TiCrI6 (space group R3) by rVV10 → E_f -1.0 eV per atom
trigonal Al2Co (space group P-3m1) by DFT (PBEsol) → E_f -0.2 eV per atom
SnZnS2 (space group P-6m2) by optB88-vdW → E_f -0.6 eV per atom
rhombohedral CdPbTe2 (space group R3m) by DFT (PBEsol) → E_f -0.2 eV per atom